DFT results

rev-vdW-DF2 gives solid Hf2(C8H14NO2)2(OiPr)6 (C8H14NO2 has SMILES COCCN=C(C)C=C(C)[O-]) (molecular lattice, sp. gr. P-1, primitive-cell Z = 1, hypothetical packing borrowed from the Zr congener) a mean bond length ⟨d(Hf–O)⟩ of 2.072 angstrom, a mean bond length ⟨d(Hf–N)⟩ of 2.306 angstrom, an average bridged Hf–Hf distance of 3.557 angstrom, a minimum intermolecular C–H distance of 2.69 angstrom, a smallest intermolecular H–H separation of 2.22 angstrom and a minimum intermolecular O–H distance of 2.61 angstrom.